r2SCAN on HSE06 geometries predicts that Ca on Al's site next to Cl on O's site in α-Al2O3 [R-3c] (charge +2, spin 1, about C1 symmetry) has a net spin on all the Al atoms of -0.03 electrons, a net spin on all the Ca atoms of 0.03 electrons, a net spin on all the Cl atoms of 0.01 electrons and a net spin on all the O atoms of 1.99 electrons.
DFT-HSE06 predicts that the C-Hf pair (CN–HfAl) in wurtzite aluminium nitride (charge +1, spin 1/2, about C3v symmetry) has a net spin on all the Al atoms of 0.03 electrons, a net spin on all the C atoms of 0.65 electrons, a net spin on all the Hf atoms of 0.13 electrons and a net spin on all the N atoms of 0.19 electrons.
DD-PBE0 on HSE06 geometries predicts that the Al-W pair (AlZr–WHf) in ordered Hf<sub>0.5</sub>Zr<sub>0.5</sub>O<sub>2</sub> [No. 7] (polar orthorhombic phase, Hf and Zr in alternate (001) planes, charge -2, spin 3/2, about C1 symmetry) has a net spin on all the Al atoms of 0.01 electrons, a net spin on all the Hf atoms of 0.04 electrons, a net spin on all the O atoms of 0.63 electrons, a net spin on all the W atoms of 2.18 electrons and a net spin on all the Zr atoms of 0.14 electrons.
DFT-HSE06 predicts that Al on La's site next to F on O's site in hexagonal La2O3 [P-3m1] (charge 0, spin 1/2, on the O site with 6 La at a mean 2.73 Å, about C1 symmetry) (remark: the cell is far too small for this state) has a net spin on all the Al atoms of 0.00 electrons, a net spin on all the F atoms of 0.00 electrons, a net spin on all the La atoms of 0.54 electrons and a net spin on all the O atoms of 0.45 electrons.
DFT-HSE06 predicts that the Al-H pair (Al<sub>Ge</sub>–H<sub>i</sub>) in hexagonal germanium(IV) oxide (charge +1, spin 1/2, about C1 symmetry) (remark: HSE06, which gave the structure, may spread the hole too far) has a net spin on all the Al atoms of -0.01 electrons, a net spin on all the Ge atoms of -0.01 electrons, a net spin on all the H atoms of 0.00 electrons and a net spin on all the O atoms of 1.03 electrons.